Simulation summary

Compound	Space group	Case	Functional	Remark	Result
PtTiNb2S8	P3m1	-1.2% biaxial strain in the (0001) plane	HSE12s+SOC	-	electronic density of states near the Fermi level (within about 0.4 eV) 0.284 states/eV per atom
V3C2N	C2/m	-	DFT-PBEsol	doubtful: it relaxed to a cell whose proportions differ from the given one's by over 8%	electronic density of states near the Fermi level (within about 0.4 eV) 0.608 states/eV per atom; largest normal-mode wavenumber at the simulation cell's Brillouin-zone center 734.2 cm-1
orthorhombic AgSbSn	No. 26	-	rev-vdW-DF2	-	electronic density of states near the Fermi level (within about 0.4 eV) 0.404 states/eV per atom
monoclinic YScW10	No. 12	-	DFT-PBEsol	-	electronic density of states near the Fermi level (within about 0.4 eV) 0.651 states/eV per atom; G_Hill 105.4 GPa; Hill Young's modulus EH 275.6 GPa; largest normal-mode wavenumber at the simulation cell's Brillouin-zone center 296.4 cm-1; E_mix (ref. ScW5 and YW5, both Cmmm) 3.742 meV/atom; Hill-averaged Poisson ratio 0.308
monoclinic Ca2LaYZn2	No. 6	-	DFT (LDA)	-	electronic density of states near the Fermi level (within about 0.4 eV) 1.034 states/eV per atom
Zr5TiSn2	I4/mmm	-	DFT-r2SCAN	-	electronic density of states near the Fermi level (within about 0.4 eV) 1.171 states/eV per atom
Y2Sc	Cmcm	-	DFT-HSE06	-	electronic density of states near the Fermi level (within about 0.4 eV) 1.442 states/eV per atom
tetragonal PdPtNi8	No. 83	-	r2SCAN+rVV10	-	electronic density of states near the Fermi level (within about 0.4 eV) 1.178 states/eV per atom; spin polarization near the Fermi level -73.70 %; largest single-site spin moment (m_max) 0.787 μ_B